r2SCAN molecular dynamics run on InGaZnO4, O recoil, layered, Ga/Zn-ordered structure, axes b < a < c, bonded to 2 Ga and 2 Zn, 182-atom cell at 0 K, kicked about 3° off the line of one of its bonds, towards that neighbour, 3° from pointing at a bonded neighbour, 82° from the c axis, on a line that passes 0.1 Å from the Ga atom 1.9 Å ahead, one trajectory after a recoil of 35.7 eV (remark: may be off, as a trajectory didn't conserve energy well) finished: time of the highest potential energy = 5.0 fs, distance of the struck atom from its site (at the highest potential energy) = 0.85 Å, closest Ga-Ga approach in the cell = 2.92 Å, closest Ga-In approach in the cell = 2.23 Å, closest Ga-O approach in the cell = 1.07 Å, closest Ga-Zn approach in the cell = 2.00 Å
HSE06 ΔSCF on r2SCAN geometries run on amorphous In-Ga-Zn oxide (In:Ga:Zn = 1:3:2), Ga atom (with a share of the trapped electrons; neighbours O at 1.87, 1.94 and 1.98 Å; nearest metal In at 2.69 Å; 2.42 Å from the defect) at interstitial H (charge -1; as a hydroxyl; nearest metals Ga at 2.4 Å, Ga at 2.7 Å, Ga at 2.7 Å, Zn at 2.7 Å and Zn at 2.7 Å) (remark: not checked against measurements; a learned potential made the glass; metals trap two of the electrons, and in HSE06 such forms are almost never as stable as charge +1; includes a lasting rearrangement of the glass; without the cell's charged background, about 0.2 eV higher per unit of positive charge) finished: core-level Ga 2p binding-energy shift (relative to its element's mean in the defect-free film) = -0.08 eV
r2SCAN+rVV10 run on a shorted capacitor of wurtzite Al0.67Sc0.33N (0001) between Si-ended NiSi2(111) electrodes, 8 cation planes thick, ordered alloy with zigzag chains of the rarer cation, fluorite-type NiSi2 strained to fit the film, abrupt single-domain model, polarized from bottom to top, with one N vacancy in the outermost layer at the top interface, one per 83 Å², neutral cell, planes counted from the interface that the polarization points away from (remark: not checked against measurements) finished: mean cation Bader charge in cation plane 7 = 2.22 e, mean cation Bader charge in cation plane 8 = 2.08 e
BEEF-vdW on rescaled rev-vdW-DF2 geometries run on substitutional Zr at the Ti site 1.3 Å below the Al-terminated γ-TiAl(110) surface, indexing convention: 4 atoms per unit cell (remark: the same calculation in rev-vdW-DF2 missed its lab check on pure metals) finished: substitution energy (Zr taken from solid Zr, Ti returned to solid Ti) = 0.02 eV, segregation energy (from the like site 4.2 Å deep, negative if this site is favored) = -0.09 eV
r2SCAN+rVV10 run on substrate-free HfO2 film with a thickness of 6 cation layers, cut parallel to the (001) plane of the polar Pca21 crystal, P ∥ c, 1×2 supercell of area 52 Å², 2 OH⁻/H⁺ adsorbate pairs on the +/− polar faces, 1 Ca on Hf sites plus 1 V_O, dopants in the first cation layer at the − face (remark: not checked against measurements; sensitive to the arrangement of H) finished: change on doping in the vacuum-level step (polarization's positive face minus polarization's negative face) = -0.95 eV
HISS run on anatase TiO2 (space group I4_1/amd, #141), N_O defect, net spin moment: 1 μB for charge +2, 0 μB for charge +1, metastable defect configuration for charge +2 (remark: one charge is never the lowest (negative U); such barriers missed their lab check, and real ones can be far lower) finished: classical capture barrier from the configuration-coordinate curves (electron capture at charge +2) = 0.00 eV, Marcus capture barrier (electron capture at charge +2) = 0.00 eV
PBEsol run on La,Cl-codoped monoclinic ZrO2 (P21/c) with La on 6.25% of cation sites and Cl on 3.12% of anion sites, stress-free, Zr30La2O62Cl2 SQS supercell, one configuration (remark: not checked against measurements) finished: mean optical permittivity = 5.37
r2SCAN run on ordered Hf0.5Zr0.5O2 (space group Pc, #7), Ta_Hf-Y_Zr associate, polar orthorhombic, layer-by-layer Hf/Zr ordering on (001), defect charge 0 (remark: such values missed their lab check) finished: initial-state O 1s binding-energy shift from the perfect crystal (one atom 3.8 Å from the defect's centre, the higher in value of 2 sorts there) = 0.38 eV, initial-state O 1s binding-energy shift from the perfect crystal (one atom 4.1 Å from the defect's centre) = -0.20 eV
r2SCAN molecular dynamics run on HfO2, O recoil, monoclinic (baddeleyite), β = 99° with a < b < c, 3-coordinated by Hf, N = 192, T = 0 K, recoil direction d = [0.56 1 0.7], 55° from the direction to a bonded neighbour, 0.8 Å miss distance from the O atom 2.7 Å ahead (remark: this method missed its lab check in oxides) finished: threshold displacement energy (for any lasting damage) = 34.2 eV, threshold displacement energy (for a Frenkel pair, not necessarily of the struck atom) = 34.2 eV
r2SCAN run on monoclinic ZrO2 (space group P2_1/c, #14), Tc_Zr defect, M_tot = 1 μ_B at q = -2, M_tot = 2 μ_B at q = -3 (remark: the spin is unsure; a lower electronic state was found; one charge is never the lowest (negative U); one vibration describes it poorly; one charge would lose its carrier to a band; such values missed their lab check) finished: Huang Rhys factor (charge -2, from the geometry of charge -3) = 61, effective phonon energy (charge -2, along the -2/-3 configuration coordinate) = 24 meV, effective phonon energy (charge -3, along the -2/-3 configuration coordinate) = 25 meV
r2SCAN+rVV10 run on monoclinic Hf0.5Zr0.5O2 (P21/c) with Sr on 3.12% of its metal sites, 1.56% of its O sites vacant as charge compensation and an extra 3.12% vacant without it, stress-free, Zr16Hf15SrO61 SQS supercell, one configuration finished: mean Bader charge of Sr = 1.52 e, mean Bader charge of Hf = 2.66 e, mean Bader charge of Zr = 2.58 e, mean Bader charge of O = -1.36 e
LAK on r2SCAN geometries run on amorphous GaZnO_x (Ga/Zn = 1/2), O atom (bonded to 1 Ga and 3 Zn; 2.46 Å from the defect) at an O vacancy (charge +2; the missing O was bonded to 1 Ga and 2 Zn; nearest metals Zn at 1.8 Å, Ga at 1.9 Å, Zn at 2.2 Å, Ga at 3.1 Å and Zn at 3.4 Å) (remark: such values missed their lab check; a learned potential made the glass; includes a lasting rearrangement of the glass; the sign means little, as η is near 1) finished: quadrupole coupling C_Q of ¹⁷O = 1.69 MHz
HSE06 at r2SCAN's lattice run on diamond (C), Al_C-N_C associate, q = -2, point group Cs finished: mean distance from N to 2 C neighbours (for the defect's N, 96-site cell, one k-point) = 1.352 Å
LAK on r2SCAN geometries run on amorphous In-Ga-Zn oxide (In:Ga:Zn = 3:1:1), Ga atom (bonded to 4 O at 1.81 to 1.86 Å), defect-free, quenched sample 6 (remark: such values missed their lab check; a learned potential made the glass) finished: quadrupole coupling C_Q of ⁷¹Ga = 15.6 MHz
HSE06 run on alpha-quartz SiO2, S_O-H_i associate, charge 0, spin 1/2, about C1 symmetry, nucleus: O with 2 Si at 1.61 Å, 2.45 Å from the atom with the most spin (remark: this charge is never the stable one) finished: isotropic ¹⁷O hyperfine coupling a = -5.20 MHz, axial ¹⁷O hyperfine coupling b (A∥ = a + 2b) = -2.34 MHz, quadrupole coupling eQVzz/h of ¹⁷O = -5.62 MHz, field-gradient asymmetry η = 0.19, net spin on the atom (in its Voronoi cell) = 0.012 electrons, net s spin on the atom (in its PAW sphere) = 0.001 electrons
r2SCAN run on polar orthorhombic (Pca21) Hf0.25Zr0.75O2 with Gd on 6.25% of the cation sites and compensating vacancies on 1.56% of the O sites, stress-free cell, one SQS of composition Zr23Hf7Gd2O63, uniform +P to -P reversal, polar ↔ spacer layers (remark: the same calculation in r2SCAN+rVV10 missed its lab check; real films switch at far lower fields) finished: intrinsic coercive field from the path's steepest slope (forward) = 8.6 MV/cm, intrinsic coercive field from the path's steepest slope (backward) = 6.2 MV/cm
HSE06 run on an O vacancy in amorphous In-Sn-Zn oxide (In:Sn:Zn = 3:1:2), mean over 5 sites with 2 In + 2 Zn around the O site, Fermi level at the conduction band minimum, against ½O2 (remark: a learned potential made the glass; not checked against measurements) finished: formation energy (charge +2) = 2.00 eV
LAK with a full core hole on r2SCAN geometries run on amorphous multicomponent oxide with In, Ga and Zn cations in a mole ratio of 2:1:3, O atom (neighbours Zn at 1.86 Å (which has 3 O), In at 2.15 Å (6 O), In at 2.17 Å (6 O), In at 2.31 Å (5 O); 2.54 Å from the defect) at an O vacancy (charge 0; the missing O was bonded to 2 In, 1 Ga and 1 Zn; nearest metals Ga at 1.7 Å, In at 2.1 Å, In at 2.4 Å, Zn at 2.7 Å and Zn at 2.9 Å) (remark: such values missed their lab check; a learned potential made the glass; it may ionize in a larger cell) finished: shift of the onset of the O K-edge absorption (relative to the same atom without the defect) = -0.27 eV, shift of the centroid of the O K-edge absorption (relative to the same atom without the defect) = -0.19 eV
r2SCAN run on amorphous In-Ga-Zn oxide (In:Ga:Zn = 1:2:1), Zn atom (bonded to 4 O; 3.20 Å from the defect) at interstitial H (charge -1; as a hydroxyl; nearest metals Zn at 2.2 Å, Ga at 2.2 Å, In at 2.7 Å, Zn at 2.8 Å and Ga at 3.1 Å) (remark: such values missed their lab check; a learned potential made the glass; metals trap two of the electrons, and in HSE06 such forms are almost never as stable as charge +1) finished: quadrupole coupling C_Q of ⁶⁷Zn = 24.2 MHz, field-gradient asymmetry η = 0.63
PBEsol on r2SCAN geometries run on an extra Ir atom in amorphous Ta2O5, mean over cells' lowest sites (remark: not checked against measurements; a learned potential made the glass) finished: transition level above valence band (+3/+1) = 1.68 eV, transition level above valence band (+1/-1) = 2.38 eV
HSE06 run on hexagonal La2O3 (space group P-3m1, #164), N_O-V_O associate, charge 0, spin 1/2, on the O site with 6 La at a mean 2.73 Å and the O site with 4 La at a mean 2.39 Å, about Cs symmetry, nucleus: La with 6 O at 2.30 to 2.74 Å, 5.66 Å from the atom with the most spin (remark: the isotropic part lacks core polarization) finished: principal ¹³⁹La hyperfine value (smallest in size) = 87.1 MHz, principal ¹³⁹La hyperfine value (middle in size) = 87.6 MHz, principal ¹³⁹La hyperfine value (largest in size) = 143 MHz
HSE06 run on O-vacancy defect near the SiO2–4H-SiC(1-100) interface, a-SiO2 side, 0.4 Å from interface 1, site with 2 Si nearest neighbors (remark: one site in one model; its rebonding leaves an atom further out short of a bond; involves a charge that breaks a bond of the interface's own; this method missed its lab check) finished: transition level above valence band of 4H-SiC (0/-1) = 2.73 eV, transition level below conduction band of 4H-SiC (0/-1) = 0.40 eV, transition level above valence band of amorphous SiO2 (0/-1) = 4.89 eV, transition level below conduction band of amorphous SiO2 (0/-1) = 2.58 eV
rev-vdW-DF2 run on bilayer of H-MoSeTe (Se-Mo-Te from the bottom) on H-MoSeTe (Te-Mo-Se from the bottom) midway between AbA BcB and AbA CaC stacking, stacking listed bottom to top, anions in uppercase (remark: not checked against measurements; sensitive to the choice of valence shells) finished: energy relative to AbA BcB stacking = 20.79 meV per unit cell, interlayer spacing between the facing atomic planes = 3.188 Å
rev-vdW-DF2 run on reaction H2* → 2 H* on Ru/Si-terminated CsCl-type RuSi(110) precovered with 8.2 Cl per nm², slab area 0.97 × 10⁻¹⁴ cm² per cell (remark: this method missed its lab check on clean surfaces' barriers; the layer has a lower arrangement that the search missed; the surface itself rearranges; the search may have missed a lower arrangement of the layer) finished: energy of the transition state relative to the gas-phase reactant = 0.56 eV, energy of the transition state less that on the clean surface, both relative to the gas = 0.82 eV